Simulation summary

1. MnP-type PdGe [Pnma], (010) surface, 7.2 Å film: DFT-PBE surface energy 1.07 J/m²